We ran HSE06, with the vacuum from r2SCAN+rVV10 on the orthorhombic CuAlSeS (010) surface (space group Pmc2₁, No. 26) and found that its ionization energy I from DFT-HSE06 is 5.72 eV and its EA (HSE06, most stable surface) is 3.05 eV.
We ran HSE06, with the vacuum from r2SCAN+rVV10 on the hexagonal KAs₄O₆Cl (0001) surface (space group P6/mmm, No. 191) and found that its ionization energy I from DFT-HSE06 is 7.03 eV and its EA (HSE06, most stable surface) is 2.33 eV.
When the triclinic TaS₂Br₂ (001) surface (space group P-1, No. 2) is calculated with HSE06, with the vacuum from r2SCAN+rVV10, the ionization energy I from DFT-HSE06 is 5.81 eV and the EA (HSE06, most stable surface) is 3.41 eV.
We ran HSE06, with the vacuum from r2SCAN+rVV10 on the trigonal ordered Ga₀.₅Al₀.₅As₀.₅P₀.₅ (10-10) surface (space group P3m1, No. 156) and found that its ionization energy I from DFT-HSE06 is 5.63 eV and its E_vac − EC (HSE06) is 3.68 eV.
We ran HSE06, with the vacuum from r2SCAN+rVV10 on the tetragonal AgBiCr₂O₈ (112) surface (space group I-4, No. 82) and found that its ionization energy I from DFT-HSE06 is 7.88 eV and its EA (HSE06, most stable surface) is 5.37 eV.
We ran HSE06, with the vacuum from r2SCAN+rVV10 on the (100) surface plane of monoclinic GeO (germanous oxide) (space group P2₁/c, No. 14) and found that its ionization energy I from DFT-HSE06 is 5.54 eV and its E_vac − EC (HSE06) is 3.01 eV.
We ran HSE06, with the vacuum from r2SCAN+rVV10 on the (0001) surface of Na2TeBr6 (space group R-3) (against: CdTe) and found that its ionization energy I from DFT-HSE06 is 7.45 eV and its E_vac − EC (HSE06) is 4.29 eV.
We ran HSE06, with the vacuum from r2SCAN+rVV10 on the tetragonal CuAlSiSe₄ (001) surface (space group I-4, No. 82) and found that its ionization energy I from DFT-HSE06 is 5.46 eV and its EA (HSE06, most stable surface) is 3.30 eV.
When the rhombohedral ScInF₆ (01-12) surface (space group R-3, No. 148) (against: GaAs) is calculated with HSE06, with the vacuum from r2SCAN+rVV10, the ionization energy I from DFT-HSE06 is 12.31 eV and the E_vac − EC (HSE06) is 3.97 eV.
We ran HSE06, with the vacuum from r2SCAN+rVV10 on the trigonal AlGeSe (0001) surface (space group P-3m1, No. 164) and found that its ionization energy I from DFT-HSE06 is 4.71 eV and its E_vac − EC (HSE06) is 3.26 eV.
When the (010) surface of CuZn2TeI3 (space group Pmm2) is calculated with HSE06, with the vacuum from r2SCAN+rVV10, the ionization energy I from DFT-HSE06 is 6.09 eV and the EA (HSE06, most stable surface) is 4.22 eV.
We ran HSE06, with the vacuum from r2SCAN+rVV10 on the (001) surface of Bi2ThO4Cl2 (space group I4/mmm) and found that its ionization energy I from DFT-HSE06 is 8.24 eV and its E_vac − EC (HSE06) is 4.96 eV.
When the (110) surface plane of sinoite (disilicon dinitride oxide) is calculated with HSE06, with the vacuum from r2SCAN, the ionization energy I from DFT-HSE06 is 7.74 eV and the E_vac − EC (HSE06) is 1.16 eV.
We ran HSE06, with the vacuum from r2SCAN+rVV10 on the tetragonal HgCdGeS₄ (001) surface (space group I-4, No. 82) and found that its ionization energy I from DFT-HSE06 is 6.47 eV and its EA (HSE06, most stable surface) is 4.15 eV.
We ran HSE06, with the vacuum from r2SCAN+rVV10 on the (010) surface plane of orthorhombic AlSbO₄ (aluminium antimonate) (space group Cmmm, No. 65) and found that its ionization energy I from DFT-HSE06 is 9.03 eV and its EA (HSE06, most stable surface) is 5.56 eV.
When the (110) surface of LiTl2InCl6 (space group Fm-3m) (against: GaAs) is calculated with HSE06, with the vacuum from r2SCAN+rVV10, the ionization energy I from DFT-HSE06 is 8.29 eV and the E_vac − EC (HSE06) is 3.92 eV.